Computed values

formula & system & theory & remark & E$_{sol}$ per Al (corundum + HF → monoclinic ZrO$_2$ + H$_2$O) [eV per Al] & size of the change in the vacuum-level discontinuity caused by doping [eV] \\
\hline
unsupported 6-cation-layer (100) slab cleaved from ferroelectric o-ZrO$_2$ (Pca21) & polar axis c, 1×2 cell, bare, doped with 1 Al for Zr and 1 F for O per 51 Å² cell, dopants in the middle layers & PBEsol on r2SCAN+rVV10 geometries & not checked against measurements; the doped film is only metastable & -0.011 & 0.05 \\